DFT results

Task: estimate the HSE06 result for KCNSe [P21/c].
Answer: calculated bandgap 4.68 eV

Q: What does HSE06 give for ZnWO4 (zinc tungstate) [P21/c, monoclinic] (remark: doubtful: the cells may differ in a second way, such as a distortion that only some of them made, so their differences needn't come from the stated change)?
A: The calculated bandgap is 2.17 eV.